r²SCAN+U predicts that MgNiO2 (R-3m) has a total magnetic moment per atom of 0.00 μB/atom.
r2SCAN meta-GGA gives a (0001)-oriented surface of H-phase Ti2AlN (slab: large) an energy of fluorine adsorption with the regularized-restored SCAN (r²SCAN) functional of -3.102 eV.